Computed values

[DFT-r2SCAN] cobalt indium oxide (Co3In2O8) [C2/m, monoclinic], In_i^× defect, 26-atom supercell (remark: doubtful: a label or description may not fit the structure that was computed): density of states within about 0.4 eV of the Fermi energy = 0.261 states/eV per atom, spin polarisation near the Fermi level = -9.47 %, M_tot per cell = 3 Bohr magnetons, largest local spin magnetic moment μ_spin = 1.608 Bohr magnetons
[SevenNet-0+D3(BJ) (machine-learned potential)] yttrium selenide (Y2Se3) [C2/c, monoclinic], (010)-oriented surface, 18.0 Å slab: E_surf = 0.66 J/m^2
[WC] Nb2PdS4 [P-1]: density of states within about 0.4 eV of the Fermi energy = 0.530 states/eV per atom
[DFT-PBEsol] AlB5N6 [C2, monoclinic], (100)-oriented surface, 7.9 Å slab: E_surf = 2.41 J/m^2
[DFT-r2SCAN] CoCN2 [P63/mmc], neutral C-on-N antisite, 32-atom cell: mean outward displacement of first-shell atoms from the defect site = 0.046 angstrom, largest displacement magnitude among host-lattice atoms = 0.057 angstrom
[HSEsol] Al2Si2O7, (010) film, ≈12-Å-thick layer with the outermost Al substituted by Ga, indices in the ordered crystal's lattice basis: calculated min. direct gap = 5.919 eV
[r²SCAN+rVV10] Zr8C4O [P-4m2, tetragonal], O_i^× defect, 26-atom supercell: density of states within about 0.4 eV of the Fermi energy = 0.470 states/eV per atom
[SevenNet-l3i5 (machine-learned potential)] ZrCr2Al4 [I4/mmm], (101) surface, 3.9 Å film: E_surf = 1.68 J/m^2
[DFT-PBEsol] BeCdSe2 [P-4m2], neutral Cd vacancy, 32-atom cell, from the pure elements: defect formation energy = 2.58 eV
[DFT-r2SCAN] hafnium aluminum gallium sulfide (Hf4AlGaS) [P-1, triclinic]: density of states within about 0.4 eV of the Fermi energy = 0.551 states/eV per atom, formation energy referenced to the C2/m phases of Hf4Ga2S and Hf4Al2S = 5.577 meV atom⁻¹
[DFT-HSE06] Bi2SbGaTe6 [Pm, monoclinic] (remark: doubtful): calculated electronic band gap = 0.25 eV
[DFT-PBEsol] calcium copper arsenide (CaCu8As4) [I4/m, tetragonal], (101)-oriented surface, 10.7 Å slab: calculated electronic band gap = 0.00 eV
[r²SCAN+SOC] 4Ha-NbSe2, Na_Nb defect (site 1 of 3), 1 of 16 replaced (remark: doubtful: it includes the strain energy of another functional's geometry): energy of substitution = 2.83 eV
[DFT-r2SCAN] NiAuAgIn2 [P3m1], neutral Ag-on-In antisite (next to 3 Ag, 3 Au, 3 In and 2 Ni), 30-atom cell: mean outward displacement of first-shell atoms from the defect site = -0.019 angstrom, largest displacement magnitude among host-lattice atoms = 0.149 angstrom
[DFT-HSE06] Na2Ga2O2SSe [Pm, monoclinic], S_Se^× defect, supercell size: 32 atoms, reference: pure elements: defect formation energy = -0.29 eV
[DFT-r2SCAN] zirconium niobium nickel phosphide (ZrNbNiP) [P2_1/m, monoclinic], (010)-oriented surface, 8.9 Å slab: E_surf = 2.41 J/m^2
[PBEsol+D3(BJ)] Zr-In-Al compound Zr6InAl [Pm-3, cubic], Vac_In^× defect, supercell size: 32 atoms, reference: pure elements: defect formation energy = 4.01 eV
[HISS] HgZn3STe3 [Amm2], (010) surface, 12.7 Å film: E_vac − E_CBM = 4.65 eV
[DFT (LDA)] indium hafnium selenide (In2HfSe3) [P2_1/m, monoclinic], Pb_In defect (6-fold site), 1 of 8 replaced: energy of substitution = 0.39 eV
[DFT-PBEsol] zirconium selenide (ZrSe) [P6_3/mmc, hexagonal]: volume = 19.3 Å³/atom
[r²SCAN+D3(BJ)] In3NAsSb [Cm, monoclinic], Vac_In^× defect (site 1 of 3), supercell size: 36 atoms, reference: pure elements: defect formation energy = 1.55 eV
[DFT-r2SCAN] Cd3HgS4 [Pm], Mn substituting for Cd (site 2 of 3), 1 in 12: a = 6.768 angstrom, b-axis length = 4.160 angstrom, lattice parameter c = 7.195 angstrom, mean dopant-site bond length (CN = 4) = 2.430 angstrom, relative variation of the volume per atom = -0.935 %
[DFT-PBEsol] Ag2AlBSe4 [I-4, tetragonal], (100)-oriented surface, 5.8 Å slab: calculated min. direct gap = 1.783 eV
[DFT-HSE06] NaLiTe [Pnma], (010) surface, 9.1 Å film: E_surf = 0.40 J/m^2